Computed values

According to MACE-MPA-0 (machine-learned potential), a Cu_Ti^0 center in TiAgCuAl in P4mm (32 atoms per supercell, pure elements as reference) has a formation energy of 0.8 eV.

According to HISS+SOC, a 2D sheet of SiTe in Cmc2_1 (3-layer slab) has a calculated band gap of 1.3 eV. When bulk SiTe (amorphous) is measured, the optical gap is 1.24 eV (mobility edge to mobility edge transition, pump-probe reflectivity).

According to r²SCAN, a Li_Si^0 center in Li2SiO3 in Cmc2_1 (36-atom supercell) has a mean radial displacement of the defect's first coordination shell (positive outward) of 0.141 Å and a largest displacement of a host atom of 0.400 Å.

According to GGA-PBEsol, In substituting for Pb in Rb2CdPb in Cmcm (1 in 8) has a substitutional energy of 0.6 eV.

According to GGA-PBEsol, a Nb_Ru center in BaSrRu2O6 in I-42m (1 out of 6) has a substitutional energy of -6.7 eV.

At the HSE06 level, a neutral Sb vacancy (site 2 of 6) in InGaAl2Sb4 in Amm2 (32-atom cell, from the pure elements) (remark: doubtful: it includes the strain energy of another functional's geometry) shows a formation energy of 3.3 eV.

According to BEEF-vdW, Zr5TaZn4 in P4/mmm (remark: doubtful: it includes the strain energy of another functional's geometry) has an E_f of -0.2 eV per atom.

According to SevenNet-0 (machine-learned potential), a Sn_Ga center in La5Ru3Ga2 in I2_13 (1 out of 8) has a substitutional energy of -0.2 eV.

At the MACE-MPA-0 (machine-learned potential) level, B substituting for As in Cu3AsS4 in Pmn21 (1 in 4) shows a substitutional energy of -0.6 eV.

According to EAM (force field), AuCu4 in I4/m has a stiffness matrix element C44 of 80.11 GPa, a Hill-averaged Poisson ratio of 0.387, a polycrystalline longitudinal elastic wave velocity v_l of 4.749 km s⁻¹, a polycrystalline transverse sound velocity of 2.043 km s⁻¹ and a Θ_D (elastic) of 294.3 K.

According to PBE0, an O_N center (next to 1 Zr) in Ba2ZrTiN4 in P4mm (1 out of 16) (remark: doubtful) has a calculated widest gap in the density of states around E_F of 1.799 eV, a total magnetization of the cell of 0.250 μ_B and a largest on-site spin moment of 0.006 μ_B.

According to PET-OMat-S+D3(BJ) (machine-learned potential), a 2D sheet of GeSbTe3 in R-3 (2-layer slab) has a cleavage energy of 0.4 J/m².

At the GGA-PBEsol level, Pd2NiGe4 in R-3m shows an average volume per atom of 16 Å³ per atom.

At the r²SCAN level, CsI2F in P4/mmm shows a conduction-band effective mass of 0.35 m₀.

According to SevenNet-0 (machine-learned potential), Pd2NiAu in R-3m has an E_f of 0.0 eV per atom.

At the BEEF-vdW level, ScCuSe2(001) in C2/m (11.7 Å slab) shows an ionization potential of 5.0 eV.

At the r²SCAN+SOC level, a neutral Mg-on-Y antisite in MgY2ScC in P4/mmm (40-atom cell) shows a density of electronic states g(E) within roughly 0.4 eV on either side of the Fermi level of 0.809 states/eV per atom.

At the AK13 level, a S_Te center (site 2 of 3) in Cd3SeTe2 in P-4m2 (1 out of 8) shows a calculated widest gap in the density of states around E_F of 1.829 eV and a calculated gap between the highest occupied and lowest unoccupied levels of 1.829 eV.

According to LDA, the (100) surface of ScPtIn2 in I4/mmm (9.0 Å film) (remark: doubtful: it includes the strain energy of another functional's geometry) has a γ_surf of 1.2 J/m².

At the HSE06 level, MnBiSe2Br(010) in Pnma (8.0 Å slab) (remark: not the ground state) shows a largest on-site spin moment of 4.588 μ_B.

According to r²SCAN, CoPt4Zn in P4/mmm has a magnetization M of 0.5 μ_B/atom.

According to r²SCAN0, Ti substituting for Hg in stannite Cu2HgSiTe4 in I-42m (1 in 4) (remark: doubtful) has a calculated widest gap in the density of states around E_F of 1.698 eV.

At the PET-OMat-S (machine-learned potential) level, Cu2HgSiSeTe3(010) in Cm (12.8 Å slab) (remark: doubtful: the cells may differ in a second way, such as a distortion that only some of them made, so their differences needn't come from the stated change) shows a γ_surf of 0.4 J/m².

According to LAK, a Ru_Ga^0 center in RuGa in P4/mmm (-1.5% biaxial (001) strain, 32-atom supercell, Ga-rich conditions) (remark: doubtful: it includes the strain energy of another functional's geometry) has a formation energy of 2.4 eV.